DFT results

Compound, Symmetry, Case, Functional, Remark, Smallest-magnitude principal value of the ³³S hyperfine tensor [MHz], ³³S principal hyperfine coupling constant of intermediate magnitude [MHz], ³³S HFC tensor principal component (largest in magnitude) [MHz]
monoclinic HfO2, No. 14, "niobium substitutional on hafnium next to a sulfur substitutional on oxygen, charge 0, spin 1/2, on the O site with 3 Hf at a mean 2.08 Å, about C1 symmetry, nucleus: S with 1 Nb at 2.31 Å and 2 Hf at 2.38 to 2.53 Å, part of the defect, 2.31 Å from the atom with the most spin", HSE06, the isotropic part lacks core polarization, -2.39, -6.86, -8.62